Computed values

Q: What does DFT-PBEsol give for BaCa3Ge4O12 [Pm] (-2.4% biaxial strain in the (100) plane) (remark: doubtful)?
A: The harmonic average of the effective mass of holes over crystal directions is 1.145 m₀ and the E$_{strained}$ − E$_{unstrained}$ is 14.50 meV per atom.

Task: estimate the DFT (LDA) result for rhombohedral UCdO$_4$.
Answer: harmonic average of the effective mass of holes over crystal directions 1.399 m₀

Task: estimate the DFT-PBEsol result for Zn$_2$Ge$_3$O$_8$ [C2/m] (remark: doubtful).
Answer: harmonic average of the effective mass of holes over crystal directions 1.589 m₀

Task: estimate the DFT-PBEsol result for Na2MgGeS4 [I-42m].
Answer: harmonic average of the effective mass of holes over crystal directions 0.988 m₀, VRH shear modulus G 14.98 GPa, isotropic Young's modulus in the Voigt–Reuss–Hill (VRH) scheme 39.28 GPa, elastic constant C$_{11}$ 50.18 GPa and elastic constant C$_{12}$ 26.05 GPa

Task: estimate the DFT-HSE06 result for Cs$_2$CuAuCl$_2$Br$_4$ [I4/mmm] (uniaxial ε_[100] = -3%, ε$_⊥$ = 0) (remark: doubtful).
Answer: harmonic average of the effective mass of holes over crystal directions 0.402 m₀

Q: What does DFT-PBEsol give for Ba$_3$In$_2$O$_6$ [I4/mmm] (uniaxial ε_[100] = +1.5%, ε$_⊥$ = 0)?
A: The harmonic average of the effective mass of holes over crystal directions is 0.955 m₀, the E$_{strained}$ − E$_{unstrained}$ is 1.432 meV per atom and the σ$_{uniaxial}$ (tensile > 0) is 2.091 GPa.

Q: What does DFT-PBEsol give for Pb$_3$MgS$_4$ [P4/mmm] (ε$_{biax}$ = +1% in the (001) plane) (remark: doubtful: the gap is so narrow that the bands may be inverted)?
A: The harmonic average of the effective mass of holes over crystal directions is 0.096 m₀.

Q: What does r²SCAN+D3(BJ) give for CH3F2NOS [P-1] (remark: doubtful)?
A: The harmonic average of the effective mass of holes over crystal directions is 6.496 m₀.